{"formula": "low-density amorphous InGaZnO4 (4.75 g/cm³)", "case": "Zn atom (bonded to 4 O at 1.91 to 2.15 Å), pristine, quenched model 2", "xc": "LAK on r²SCAN geometries", "remark": "such values missed their lab check; a learned potential made the glass", "⁶⁷Zn quadrupole coupling C_Q (eQV_zz/h) [MHz]": 44.7}
{"formula": "In-Zn-O in the amorphous phase (In:Zn at. ratio 1:5)", "case": "Zn atom (bonded to 4 O; 2.70 Å from the defect) at interstitial H (charge +1; as a hydroxyl; nearest metals Zn at 2.5 Å, Zn at 2.5 Å, Zn at 2.6 Å, Zn at 2.7 Å and Zn at 2.8 Å)", "xc": "r2SCAN", "remark": "such values missed their lab check; a learned potential made the glass; includes a lasting rearrangement of the glass", "⁶⁷Zn quadrupole coupling C_Q (eQV_zz/h) [MHz]": 31.3, "η (EFG)": 0.48}
{"formula": "amorphous multicomponent oxide with In, Ga and Zn cations in a mole ratio of 1:3:6", "case": "Zn atom (bonded to 4 O; 3.74 Å from the defect) at an O vacancy holding one H (charge -1; as H on metal; the missing O was bonded to 2 Ga and 2 Zn; nearest metals Ga at 1.8 Å, Ga at 2.2 Å, Zn at 2.4 Å, Zn at 2.6 Å and Zn at 2.9 Å)", "xc": "r2SCAN", "remark": "such values missed their lab check; a learned potential made the glass; metals trap two of the electrons, and in HSE06 such forms are almost never as stable as charge +1", "⁶⁷Zn quadrupole coupling C_Q (eQV_zz/h) [MHz]": -25.6, "η (EFG)": 0.72}
{"formula": "amorphous Ga-Zn oxide (Ga:Zn = 1:1)", "case": "Zn atom (bonded to 4 O at 1.92 to 2.46 Å), defect-free, quenched sample 1", "xc": "LAK on r²SCAN geometries", "remark": "such values missed their lab check; a learned potential made the glass", "⁶⁷Zn quadrupole coupling C_Q (eQV_zz/h) [MHz]": 36.6}
{"formula": "amorphous multicomponent oxide with In, Ga and Zn cations in a mole ratio of 1:1:2", "case": "Zn atom (bonded to 4 O; 3.93 Å from the defect) at interstitial H (charge -1; as a hydroxyl; nearest metals Ga at 2.3 Å, Zn at 2.4 Å, Zn at 2.5 Å, Zn at 2.5 Å and In at 3.1 Å)", "xc": "HSE06 on r²SCAN geometries", "remark": "such values missed their lab check; a learned potential made the glass; it may ionize in a larger cell; metals trap two of the electrons, and in HSE06 such forms are almost never as stable as charge +1", "⁶⁷Zn quadrupole coupling C_Q (eQV_zz/h) [MHz]": 22.1}
{"formula": "amorphous multicomponent oxide with In, Ga and Zn cations in a mole ratio of 1:1:4", "case": "Zn atom (with a share of the trapped electrons; neighbours O at 1.87, 2.00 and 2.49 Å; nearest metal Zn at 2.48 Å; 1.58 Å from the defect) at an O vacancy holding one H (charge -1; as H on metal; the missing O was bonded to 1 In, 1 Ga and 2 Zn; nearest metals Zn at 1.6 Å, In at 1.6 Å, Zn at 2.1 Å, Zn at 2.4 Å and Ga at 2.9 Å)", "xc": "LAK on r²SCAN geometries", "remark": "such values missed their lab check; a learned potential made the glass; it may ionize in a larger cell; metals trap two of the electrons, and in HSE06 such forms are almost never as stable as charge +1", "⁶⁷Zn quadrupole coupling C_Q (eQV_zz/h) [MHz]": 40.4, "η (EFG)": 0.50}
{"formula": "amorphous In-Ga-Zn oxide (In:Ga:Zn = 2:1:1)", "case": "Zn atom (bonded to 4 O; to 3 O without the defect; 2.64 Å from the defect) at an O vacancy (charge +2; the missing O was bonded to 2 In and 1 Zn; nearest metals In at 2.5 Å, In at 2.5 Å, Zn at 2.6 Å, Ga at 2.7 Å and Ga at 3.4 Å)", "xc": "r2SCAN", "remark": "such values missed their lab check; a learned potential made the glass", "⁶⁷Zn quadrupole coupling C_Q (eQV_zz/h) [MHz]": 22.4, "η (EFG)": 0.46}
{"formula": "Ga-Zn-O in the amorphous phase (Ga:Zn at. ratio 1:2)", "case": "Zn atom (bonded to 4 O; 2.32 Å from the defect) at interstitial H (charge -1; as H on metal; nearest metals Ga at 1.5 Å, Zn at 2.2 Å, Zn at 2.3 Å, Zn at 2.9 Å and Zn at 3.4 Å)", "xc": "HSE06 on r²SCAN geometries", "remark": "such values missed their lab check; a learned potential made the glass; usually not the lowest form at this charge; the sign means little, as η is near 1", "⁶⁷Zn quadrupole coupling C_Q (eQV_zz/h) [MHz]": 21.5}
{"formula": "amorphous multicomponent oxide with In, Ga and Zn cations in a mole ratio of 3:1:2", "case": "Zn atom (bonded to 4 O; 3.45 Å from the defect) at interstitial H (charge -1; as a hydroxyl; nearest metals Zn at 2.2 Å, In at 2.5 Å, In at 2.7 Å, Ga at 3.3 Å and Ga at 3.3 Å)", "xc": "LAK on r²SCAN geometries", "remark": "such values missed their lab check; a learned potential made the glass; the structure isn't a minimum in HSE06; it may ionize in a larger cell; metals trap two of the electrons, and in HSE06 such forms are almost never as stable as charge +1; includes a lasting rearrangement of the glass; the sign means little, as η is near 1", "⁶⁷Zn quadrupole coupling C_Q (eQV_zz/h) [MHz]": 23.7}
{"formula": "amorphous In-Ga-Zn oxide (In:Ga:Zn = 5:1:3)", "case": "Zn atom (bonded to 4 O at 1.99 to 2.18 Å), defect-free, quenched sample 3", "xc": "r²SCAN with semicore states", "remark": "such values missed their lab check; a learned potential made the glass", "⁶⁷Zn quadrupole coupling C_Q (eQV_zz/h) [MHz]": 38.6}
{"formula": "amorphous In-Ga-Zn oxide (In:Ga:Zn = 4:2:3)", "case": "Zn atom (bonded to 5 O; to 4 O without the defect; 2.02 Å from the defect) at an O vacancy (charge +2; the missing O was bonded to 2 In and 1 Zn; nearest metals Zn at 2.0 Å, In at 2.4 Å, In at 2.6 Å, In at 3.1 Å and Zn at 3.1 Å)", "xc": "HSE06 on r²SCAN geometries", "remark": "such values missed their lab check; a learned potential made the glass", "⁶⁷Zn quadrupole coupling C_Q (eQV_zz/h) [MHz]": 23.7}
{"formula": "In-Zn-O in the amorphous phase (In:Zn at. ratio 2:1)", "case": "Zn atom (bonded to 4 O; 3.80 Å from the defect) at an O vacancy holding one H (charge +1; as H on metal; the missing O was bonded to 3 In; nearest metals In at 2.0 Å, In at 2.1 Å, In at 2.8 Å, In at 3.3 Å and In at 3.7 Å)", "xc": "r2SCAN", "remark": "such values missed their lab check; a learned potential made the glass", "⁶⁷Zn quadrupole coupling C_Q (eQV_zz/h) [MHz]": 19.8, "η (EFG)": 0.83}